Li3NbO4 [P2/c], Nb vacancy, in the growth that favours it most
functional: r2SCAN with HSE06 band edges
formation energy in the 0 charge state with the Fermi level at the valence band maximum: 5.04 eV
formation energy in the -1 charge state with the Fermi level at the valence band maximum: 7.11 eV
formation energy in the -2 charge state with the Fermi level at the valence band maximum: 9.52 eV

GeHf3O8 [I-42m], Sb-on-Ge substitution (SbGe), in the growth regime where the defect forms most readily
functional: r2SCAN with HSE06 band edges
formation energy in the +1 charge state with the Fermi level at the valence band maximum: -2.02 eV
formation energy in the 0 charge state with the Fermi level at the valence band maximum: 2.25 eV
formation energy in the -1 charge state with the Fermi level at the valence band maximum: 6.20 eV

GeMgO6Te [P-31c], vacancy on the Mg sublattice (VMg), atomic chemical potentials pinned by the products of host decomposition
functional: r2SCAN with HSE06 band edges
formation energy in the +3 charge state with the Fermi level at the valence band maximum: 3.35 eV

alpha-NaFeO2-type HfN2Sr [R-3m], vacancy on the Sr sublattice (VSr), in the growth regime where the defect forms most readily
functional: r2SCAN with HSE06 band edges
remark: further charges may be stable
formation energy in the +4 charge state with the Fermi level at the valence band maximum: 1.75 eV
formation energy in the +2 charge state with the Fermi level at the valence band maximum: 2.23 eV

BaZn(BO3)F [P-6], S on F's site, in the growth that favours it most
functional: r2SCAN with HSE06 band edges
formation energy in the +2 charge state with the Fermi level at the valence band maximum: -0.51 eV
formation energy in the +1 charge state with the Fermi level at the valence band maximum: 0.23 eV

BaLa2O4 [Fd-3m], vanadium-on-La substitution, in the growth regime where the defect forms most readily
functional: r2SCAN with HSE06 band edges
remark: further charges may be stable
formation energy in the -4 charge state with the Fermi level at the valence band maximum: 20.82 eV

Ba3(AsO4)2 [R-3m], interstitial As, in the growth that favours it most
functional: r2SCAN with HSE06 band edges
formation energy in the +2 charge state with the Fermi level at the valence band maximum: -1.29 eV
formation energy in the +1 charge state with the Fermi level at the valence band maximum: 0.90 eV

O6RhSbSr2 [P21/c], W-on-Sb substitution (WSb), in the growth regime where the defect forms most readily
functional: r2SCAN with HSE06 band edges
remark: further charges may be stable
formation energy in the +1 charge state with the Fermi level at the valence band maximum: -1.25 eV
formation energy in the 0 charge state with the Fermi level at the valence band maximum: 0.68 eV

Li2O [Fm-3m], N on O's site, in the growth that favours it most
functional: r2SCAN with HSE06 band edges
formation energy in the +3 charge state with the Fermi level at the valence band maximum: 0.16 eV
formation energy in the +2 charge state with the Fermi level at the valence band maximum: 0.18 eV
formation energy in the +1 charge state with the Fermi level at the valence band maximum: 0.23 eV

Hf2MgO5 [Cmcm], Mg-on-Hf antisite (MgHf), in the growth regime where the defect forms most readily
functional: r2SCAN with HSE06 band edges
remark: further charges may be stable
formation energy in the 0 charge state with the Fermi level at the valence band maximum: 3.07 eV
formation energy in the -1 charge state with the Fermi level at the valence band maximum: 4.79 eV
formation energy in the -2 charge state with the Fermi level at the valence band maximum: 6.59 eV

Cd2SnSiP4 [I-4], Mn on Sn's site, in the growth that favours it most
functional: r2SCAN with HSE06 band edges
remark: further charges may be stable
formation energy in the +1 charge state with the Fermi level at the valence band maximum: 1.08 eV
formation energy in the 0 charge state with the Fermi level at the valence band maximum: 1.40 eV

MgZn7O8 [P3m1], Cl on O's site, site 1b at 1/3 2/3 0.88, in the growth that favours it most
functional: r2SCAN with HSE06 band edges
remark: further charges may be stable
formation energy in the 0 charge state with the Fermi level at the valence band maximum: 0.88 eV

O8SnSr6 [Fm-3m], N-on-O substitution (NO), 24e site at (0.21, 0, 0), most favorable growth conditions for the defect
functional: r2SCAN with HSE06 band edges
remark: further charges may be stable
formation energy in the +3 charge state with the Fermi level at the valence band maximum: -0.95 eV

Fr2O12W3Zr [C2], Al-on-Zr substitution (AlZr), in the growth regime where the defect forms most readily
functional: r2SCAN with HSE06 band edges
remark: further charges may be stable
formation energy in the +1 charge state with the Fermi level at the valence band maximum: 0.38 eV

CaNb2O4 [Pbcm], F-on-O substitution (FO), Wyckoff 4d, x = 0.49, y = 0.64, z = 0.25, most favourable chemical potentials for this defect
functional: r2SCAN with HSE06 band edges
remark: further charges may be stable
formation energy in the +1 charge state with the Fermi level at the valence band maximum: 1.12 eV
formation energy in the 0 charge state with the Fermi level at the valence band maximum: 2.25 eV

antipolar orthorhombic O2Zr, Hf-on-Zr substitution (HfZr), in the growth regime where the defect forms most readily
functional: r2SCAN with HSE06 band edges
remark: further charges may be stable
formation energy in the 0 charge state with the Fermi level at the valence band maximum: 0.05 eV

BaCuSF [P4/nmm], Mn on Cu's site, in the growth that favours it most
functional: r2SCAN with HSE06 band edges
formation energy in the +1 charge state with the Fermi level at the valence band maximum: -0.30 eV

BaBi2B4O10 [P21/c], V on Bi's site, site 4e at 0.27 0.65 0.63, in the growth that favours it most
functional: r2SCAN with HSE06 band edges
formation energy in the +2 charge state with the Fermi level at the valence band maximum: -2.61 eV
formation energy in the +1 charge state with the Fermi level at the valence band maximum: -0.51 eV
formation energy in the 0 charge state with the Fermi level at the valence band maximum: 1.68 eV
formation energy in the -1 charge state with the Fermi level at the valence band maximum: 4.97 eV
formation energy in the -2 charge state with the Fermi level at the valence band maximum: 9.68 eV
formation energy in the -3 charge state with the Fermi level at the valence band maximum: 13.30 eV

CaGeMg [Pnma], native Ca interstitial (Ca_i), in the growth regime where the defect forms most readily
functional: r2SCAN with HSE06 band edges
remark: further charges may be stable
formation energy in the +2 charge state with the Fermi level at the valence band maximum: 2.99 eV
formation energy in the +1 charge state with the Fermi level at the valence band maximum: 3.23 eV
formation energy in the 0 charge state with the Fermi level at the valence band maximum: 3.51 eV

Ba2O6TaY [Fm-3m], Ba-on-Y antisite (BaY), in the growth regime where the defect forms most readily
functional: r2SCAN with HSE06 band edges
remark: further charges may be stable; The perfect crystal gains by a distortion that a defect or a carrier set off in another calculation, so it is probably unstable at 0 K, and these numbers are for the undistorted form
formation energy in the 0 charge state with the Fermi level at the valence band maximum: 1.92 eV
formation energy in the -1 charge state with the Fermi level at the valence band maximum: 2.98 eV

BiBrO2Sr [Cmcm], Sn-on-Bi substitution (SnBi), in the growth regime where the defect forms most readily
functional: r2SCAN with HSE06 band edges
formation energy in the +1 charge state with the Fermi level at the valence band maximum: -0.54 eV

BaF2O5TeW [P21/c], La-on-Ba substitution (LaBa), in the growth regime where the defect forms most readily
functional: r2SCAN with HSE06 band edges
remark: further charges may be stable
formation energy in the +1 charge state with the Fermi level at the valence band maximum: -1.56 eV
formation energy in the 0 charge state with the Fermi level at the valence band maximum: 1.71 eV

K3OI [Pm-3m], O vacancy, in the growth that favours it most
functional: r2SCAN+rVV10 with HSE06 band edges
remark: further charges may be stable
formation energy in the +2 charge state with the Fermi level at the valence band maximum: -1.71 eV
formation energy in the +1 charge state with the Fermi level at the valence band maximum: -1.01 eV
formation energy in the 0 charge state with the Fermi level at the valence band maximum: 1.14 eV

BaSrO2 [R-3m], Cl on O's site, in the growth that favours it most
functional: r2SCAN with HSE06 band edges
remark: further charges may be stable
formation energy in the 0 charge state with the Fermi level at the valence band maximum: 1.56 eV

tetragonal NbO4Y [I41/a], Ti-on-Nb substitution (TiNb), in the growth regime where the defect forms most readily
functional: r2SCAN with HSE06 band edges
remark: further charges may be stable
formation energy in the -1 charge state with the Fermi level at the valence band maximum: 2.69 eV

O4VY [Cmcm], vanadium-on-Y antisite, in the growth regime where the defect forms most readily
functional: r2SCAN with HSE06 band edges
formation energy in the +2 charge state with the Fermi level at the valence band maximum: -3.78 eV
formation energy in the +1 charge state with the Fermi level at the valence band maximum: -2.03 eV
formation energy in the 0 charge state with the Fermi level at the valence band maximum: 0.71 eV
formation energy in the -1 charge state with the Fermi level at the valence band maximum: 4.54 eV

K2Zr(BO3)2 [R-3m], Nb on Zr's site, in the growth that favours it most
functional: r2SCAN with HSE06 band edges
formation energy in the +1 charge state with the Fermi level at the valence band maximum: -2.83 eV
formation energy in the 0 charge state with the Fermi level at the valence band maximum: 0.55 eV
formation energy in the -1 charge state with the Fermi level at the valence band maximum: 5.28 eV

alpha-Al2O3 [R-3c], Mn-on-Al substitution (MnAl), in the growth regime where the defect forms most readily
functional: r2SCAN with HSE06 band edges
remark: further charges may be stable
formation energy in the 0 charge state with the Fermi level at the valence band maximum: 0.70 eV

Be2TeSe [I-42d], interstitial Te, in the growth that favours it most
functional: r2SCAN with HSE06 band edges
formation energy in the 0 charge state with the Fermi level at the valence band maximum: 4.06 eV
formation energy in the -2 charge state with the Fermi level at the valence band maximum: 9.46 eV

inverse spinel MgGa2O4 [P4122], Sm on Mg's site, in the growth that favours it most
functional: r2SCAN with HSE06 band edges
remark: further charges may be stable
formation energy in the +1 charge state with the Fermi level at the valence band maximum: -0.80 eV

GaInN2 [Pmc21], Fe-on-Ga substitution (FeGa), atomic chemical potentials pinned by the products of host decomposition
functional: r2SCAN with HSE06 band edges
formation energy in the +3 charge state with the Fermi level at the valence band maximum: -0.40 eV
formation energy in the +2 charge state with the Fermi level at the valence band maximum: -0.42 eV
formation energy in the +1 charge state with the Fermi level at the valence band maximum: -0.18 eV

Ca2Hf7O16 [R-3], native O interstitial (O_i), in the growth regime where the defect forms most readily
functional: r2SCAN with HSE06 band edges
formation energy in the +2 charge state with the Fermi level at the valence band maximum: 0.92 eV
formation energy in the +1 charge state with the Fermi level at the valence band maximum: 1.30 eV